{"formula": "strontium beryllium oxide Sr3Be2O5", "sg": "P21/c", "case": "holes", "xc": "HSE06 with spin–orbit coupling", "absolute Seebeck coefficient S(T = 300 K) at doping level N = 1e+18 cm⁻³ [μV/K]": 635, "absolute Seebeck coefficient S(T = 300 K) at doping level N = 1e+19 cm⁻³ [μV/K]": 438, "absolute Seebeck coefficient S(T = 300 K) at doping level N = 1e+20 cm⁻³ [μV/K]": 248, "absolute Seebeck coefficient S(T = 300 K) at doping level N = 1e+21 cm⁻³ [μV/K]": 100}
{"formula": "kurgantaite (SrCaB5O9Cl·H2O)", "case": "electrons", "xc": "HSE06 with spin–orbit coupling", "absolute Seebeck coefficient S(T = 300 K) at doping level N = 1e+18 cm⁻³ [μV/K]": -413, "absolute Seebeck coefficient S(T = 300 K) at doping level N = 1e+19 cm⁻³ [μV/K]": -222, "absolute Seebeck coefficient S(T = 300 K) at doping level N = 1e+20 cm⁻³ [μV/K]": -73}
{"formula": "BaCu2GeS4", "sg": "P3121", "case": "electrons", "xc": "HSE06 with spin–orbit coupling", "absolute Seebeck coefficient S(T = 300 K) at doping level N = 1e+18 cm⁻³ [μV/K]": -487, "absolute Seebeck coefficient S(T = 300 K) at doping level N = 1e+19 cm⁻³ [μV/K]": -296, "absolute Seebeck coefficient S(T = 300 K) at doping level N = 1e+20 cm⁻³ [μV/K]": -131, "absolute Seebeck coefficient S(T = 300 K) at doping level N = 1e+21 cm⁻³ [μV/K]": -35}
{"formula": "ZnGa2Te3Se", "sg": "P1", "case": "electrons", "xc": "r2SCAN with spin–orbit coupling", "absolute Seebeck coefficient S(T = 300 K) at doping level N = 1e+18 cm⁻³ [μV/K]": -312, "absolute Seebeck coefficient S(T = 300 K) at doping level N = 1e+19 cm⁻³ [μV/K]": -135, "absolute Seebeck coefficient S(T = 300 K) at doping level N = 1e+20 cm⁻³ [μV/K]": -67, "absolute Seebeck coefficient S(T = 300 K) at doping level N = 1e+21 cm⁻³ [μV/K]": -37}